Pt2Pd7 (P-31m) / HSE12 / density of states within about 0.4 eV of the Fermi level: 1.102 states/eV per atom